DFT results

HF on Cl- and NH-terminated β-Si3N4(0001) (6.0 and 6.0 per nm², respectively), adsorbed as the whole molecule, 0.67 per square nanometre by r2SCAN+rVV10 (remark: at best metastable, as a reacted form is lower in r2SCAN+rVV10) → slab deformation energy 0.01 eV, adsorbate deformation energy 0.00 eV, interaction energy between the deformed adsorbate and the deformed surface -0.20 eV, Ec^nl contribution to E_ads -0.06 eV, change in zero-point energy upon adsorption 0.04 eV, highest harmonic ν̃ of the adsorbate 3899 cm⁻¹
hexafluorobutadiene adsorbed on a free monolayer of WSe2, coverage 0.66 per nm², intact by rev-vdW-DF2//r2SCAN+rVV10 (remark: not checked against measurements) → adsorption energy (negative if bound) -0.33 eV
gaseous AlCl2(OiPr), name: dichloro(isopropoxo)aluminium by ωB97X-D3(BJ) → zero-point vibrational energy (ZPVE) 2.798 eV
amorphous CaMgSi2O6, reaction Si-O + H2O → Si-OH + H-O of one molecule with one Si-O bond, at one 1.61 Å bond picked for a low transition state, with the attacked Si bonded to 4 O, and the leaving O to 1 Si and 3 Ca at angles of 94°, 105° and 136° to the bond, with the molecule beside it, before it reacts by r2SCAN+rVV10 (remark: a learned potential made the glass; other bonds change too) → atoms-in-molecules (AIM) charge on the Si undergoing attack 3.21 e, QTAIM charge of the leaving O atom -1.55 e, Bader charge of the molecule-derived O -1.37 e, q_Bader(transferred H) 0.64 e
ligand exchange [WO2(OH)2(H2O)2] + C6H6O3 → [WO2(C6H5O3)(OH)(H2O)] + 2 H2O in water, ligand, in any protonation state: maltolate by LC-ωPBE-D3(BJ)/SMD//B3LYP-D4 with no outer waters (remark: not checked against measurements, and ωB97M-V/SMD's mean absolute error on binding constants is 8.1 log units) → logarithm of the equilibrium constant (log_10 K) at 25 °C 8.0
amorphous indium-gallium oxide (3:1 In:Ga), In atom (bonded to 6 O; 2.76 Å from the defect) at interstitial H (charge +1; as a hydroxyl; nearest metals In at 2.8 Å, Ga at 2.9 Å, In at 2.9 Å, In at 3.1 Å and In at 3.1 Å) by DFT (r2SCAN) (remark: such values missed their lab check, which had only other elements; a learned potential made the glass; includes a lasting rearrangement of the glass) → ¹¹⁵In C_Q -175 MHz, quadrupolar asymmetry 0.63
zinc-blende GaP, H interstitial defect, charge -1, C3v symmetry, atom: the defect's H, with 1 Ga as neighbours by DFT (r2SCAN) → largest wavenumber from the one-atom partial Hessian (rest of the lattice frozen) 1317 cm⁻¹, ν̃_E (intermediate-stiffness axis, all other atoms fixed) 809 cm⁻¹, lowest principal Einstein frequency of the atom with the rest of the lattice held fixed 808 cm⁻¹
amorphous In-Ga-Zn oxide (In:Ga:Zn = 2:1:1), Zn atom (bonded to 4 O at 1.92 to 2.14 Å), defect-free, quenched sample 4 by LAK on r2SCAN geometries (remark: such values missed their lab check; a learned potential made the glass) → nuclear quadrupole coupling constant C_Q of ⁶⁷Zn 21.6 MHz
AlMe2Cl adsorbed on hydroxylated bixbyite In2O3(111), with 3.4 bridging OH per nm², adsorbed as the whole molecule, 0.56 per square nanometre by r2SCAN+rVV10 (remark: not checked against measurements; at best metastable, as a reacted form is lower in r2SCAN+rVV10) → adsorption energy with respect to 1/2 (AlMe2Cl)2(g) -2.00 eV
pristine CoSi2(111) terminated by a complete Si–Co–Si triple layer, N atom (in C6H16NSi; bonded to 2 C and Si, and to Si of the surface) of reacted SiH3(NiPr2) (split into C6H16NSi (on Co and Si) and H (on Co and Si)), adsorbate coverage of 0.91 per nm² by r2SCAN on r2SCAN+rVV10 geometries (remark: other products may be lower) → ground-state Bader charge of N -1.47 e, final-state Bader charge of N, including the core-hole charge -1.30 e, extra electrons in the adsorbate's Bader volumes with the core hole relative to the ground state (overestimate of charge transfer) 0.56
Al2O3 on InP(001) (In-term.), Al atom (bonded to 5 O at 1.80 to 1.91 Å; 5.5 Å into the amorphous Al2O3 from the interface) in a stack by r2SCAN ΔSCF on HSE06 geometries (remark: atoms' shifts narrowly missed their lab check; one small model of the interface; the frozen core made Al's shifts 12% off in test molecules) → Al 2p BE shift (reference: mean peak position inside the amorphous Al2O3 film) 0.01 eV
low-density a-InGaZnO4 model with ρ = 5.53 g·cm⁻³, H atom (of a hydroxyl; nearest O at 0.976 and 2.21 Å; its O has Ga at 1.88 Å (which has 4 O), Zn at 2.09 Å (4 O), Zn at 2.12 Å (5 O)) at interstitial H (charge +1; as a hydroxyl; nearest metals Ga at 2.3 Å, Zn at 2.6 Å, Zn at 2.7 Å, Ga at 2.9 Å and In at 3.1 Å) by DFT (r2SCAN) (remark: such values missed their lab check, which had only other elements; a learned potential made the glass) → ²H C_Q 0.266 MHz, quadrupolar asymmetry 0.05
gas-phase dissociation CHF=CH → CHF + CH, parent molecule: 2-fluorovinyl radical by ωB97M-V//ωB97X-D3(BJ) (remark: not checked against measurements) → BDE at 0 K 6.31 eV
a-Al2O3 with OH coverage of 7.2 nm⁻², O atom (bonded to S) of intact adsorbed MeSO3H, adsorbate coverage of 0.90 per nm² by HSE06 ΔSCF on r2SCAN+rVV10 geometries (remark: not checked against measurements; one small patch, and a learned potential made the glass; the surface is metastable, as it has a lower form; at best metastable, as a reacted form is lower) → core-level shift (CLS) of O 1s with respect to O bound to S in the free methanesulfonic acid molecule -0.75 eV
CHCHCHCHCH* on Co/Si-terminated CoSi(100) by rev-vdW-DF2 → net Bader charge of the adsorbate -1.61 e, Δφ on adsorption at 1.17 nm² per adsorbate -0.37 eV, highest unscaled harmonic adsorbate frequency ω_max 3041 cm⁻¹
Lu-doped polar orthorhombic ZrO2 (Pca2₁) with Lu on 6.25% of cation sites and charge-compensating vacancies on 1.56% of O sites, ε_biax = -2%, (001) film, one Zr30Lu2O63 SQS, monodomain, axes: 1 long, 3 along P (P = 0 in fluorite) by r2SCAN+rVV10 (remark: not checked against measurements) → elastic stiffness C44 85 GPa, elastic stiffness C55 89 GPa, elastic stiffness C66 130 GPa